Computed values

Q: What does HSE06 on r2SCAN geometries give for an O atom (bonded to 1 In and 2 Ga; 3.07 Å from the defect) at an O vacancy holding one H (charge -1; as H on metal; the missing O was bonded to 1 In, 2 Ga and 1 Zn; nearest metals Zn at 1.5 Å, Ga at 1.8 Å, Ga at 2.1 Å, Zn at 2.6 Å and In at 3.6 Å) in non-crystalline In–Ga–Zn oxide with [In]:[Ga]:[Zn] = 2:3:1 (remark: such values missed their lab check; a learned potential made the glass; metals trap two of the electrons, and in HSE06 such forms are almost never as stable as charge +1)?
A: The NQCC C_Q for ¹⁷O is 5.55 MHz.

Task: estimate the r2SCAN+rVV10 result for Sr2TiO4 in the Ruddlesden-Popper structure with lanthanum on strontium sites and aluminum on titanium sites (1 La and 1 Al in 4 formula units) (energetically preferred among the configurations studied, mechanically free, space group No. 25 (Pmm2)) (remark: not checked against measurements).
Answer: avg. bond distance for Al 1.921 Å, shortest Al–ligand distance 1.904 Å, Al effective coordination number 5.9, maximum deviation of aluminum from its ideal crystallographic position 0.03 Å and maximum deviation of oxygen from its ideal crystallographic position 0.16 Å

Task: estimate the LAK on r2SCAN geometries result for an O atom (neighbours Ga at 1.86 Å (which has 3 O), Zn at 1.93 Å (4 O), In at 2.06 Å (5 O); 3.09 Å from the defect) at an O vacancy (charge +1; the missing O was bonded to 2 Ga and 1 Zn; nearest metals Zn at 1.8 Å, Ga at 1.9 Å, Ga at 2.3 Å, Ga at 2.9 Å and Ga at 3.6 Å) in non-crystalline In–Ga–Zn oxide with [In]:[Ga]:[Zn] = 1:2:1 (remark: a learned potential made the glass; this form is never the stable one in HSE06).
Answer: spin-up minus spin-down s-electron count in the atomic PAW sphere 0.006 electrons and n_p↑ − n_p↓ within the atomic PAW sphere 0.054 electrons

Q: What does RPBE + harmonic transition-state theory on rescaled rev-vdW-DF2 geometries and vibrations give for penetration of atomic carbon into the silicon-terminated (112) surface of tetragonal-phase WSi2 (1.2 C atoms per nm², from the lowest-energy adsorption site to the lowest-energy subsurface site at depth ≤ 2.15 Å) (remark: not checked against measurements; a lower route may have been missed)?
A: The log₁₀ k (T = 200 °C, k in s⁻¹) is -0.1, the log₁₀ k (T = 300 °C, k in s⁻¹) is 2.2 and the log₁₀ k (T = 400 °C, k in s⁻¹) is 3.9.

Q: What does ωB97M-V//ωB97X-D3(BJ) give for dissociative electron capture by gaseous SiH(NH2)2 to form the SiH(NH2)⁻ anion and neutral NH2 (remark: not checked against measurements)?
A: The thermochemical threshold at 0 K is 2.82 eV.

Task: estimate the r²SCAN result for N occupying the oxygen site in amorphous 1:1:2 In-Ga-Zn oxide (O site with Ga–O = 1.90 Å, Zn–O = 2.08, 2.25 Å and In–O = 2.09 Å before defect formation) (remark: a learned potential made the glass; not checked against measurements, and a related check on crystals missed; one site in one model).
Answer: reaction energy for filling the oxygen vacancy with ½N2 (charge state 0 → -1, Fermi level at the CBM, negative if favorable) 0.13 eV and reaction energy for filling the oxygen vacancy with ½N2 (charge state +2 → -1, Fermi level at the CBM, negative if favorable) 0.37 eV

Q: What does rev-vdW-DF2 give for breakdown of CNH already adsorbed on Al/Ir-terminated IrAl(110) into NH* and adsorbed C (remark: not checked against measurements)?
A: The energy of reaction with all species adsorbed separately is 0.82 eV.

Q: What does PBE0-D3(BJ)//ωB97X-D3(BJ) give for the gas-phase dissociative electron attachment e⁻ + GaMe2(NHtBu) → GaMe(NHtBu) + CH3⁻ (remark: not checked against measurements)?
A: The thermochemical threshold at 0 K is 3.21 eV.

Task: estimate the RPA+rSE@PBEsol//r2SCAN+rVV10 result for HfCl4 on the fully Si–CH3 terminated Si(111) surface (not dissociated, surface concentration 0.87E14 cm-2) (remark: not checked against measurements).
Answer: adsorbate binding energy E_b (more negative = stronger binding) -0.36 eV

Q: What does CCSD(T)//ωB97X-D3(BJ) give for the gas-phase ligand exchange MoO2Br2 + Si2H6 → MoH(O)2Br + SiH3SiH2Br (remark: not checked against measurements)?
A: The enthalpy change of the reaction at 298 K is 53.3 kJ mol⁻¹.

Task: estimate the rev-vdW-DF2 result for the band of the rock of CH2 bonded to C and N (mixed with the rock of CH3 bonded to C; the lower in wavenumber of 2 such; 2 modes per cell) at the reacting site after the step O-H* + Hf(NEtMe)4 → O-Hf(NEtMe)3* + HNEtMe on α-cristobalite SiO2(101) with 4.9 single silanols per nm² (1.6 nm² cell) (remark: not checked against measurements; the product may have lower forms).
Answer: per-cell infrared absorption intensity for light polarized normal to the surface 1.1 km/mol

Task: estimate the rev-vdW-DF2 result for BH2Br adsorbed on Mo(110) (remark: this method missed its lab check on binding energies; some starts fell apart, so it may be short-lived).
Answer: harmonic Gibbs free energy of adsorption at 10 Pa and 200 °C -1.66 eV, harmonic Gibbs free energy of adsorption at 10 Pa and 300 °C -1.40 eV and harmonic Gibbs free energy of adsorption at 10 Pa and 400 °C -1.14 eV